Calculated properties

ordered In₀.₅Al₁.₅O₃ (No. 155) / DFT (r2SCAN) / formation energy: -2.88 eV per atom